Computed values

Compound  System  Functional  Remark  Energy change on moving the solute from a substitutional site in bulk Cu to the segregation site [eV]
Mg at the fcc Cu Σ17(410)[001] symmetric tilt grain boundary  substituting for Cu 1.9 Å from the boundary plane, one solute atom per 0.79 nm²  r2SCAN  this method missed its lab check  -0.10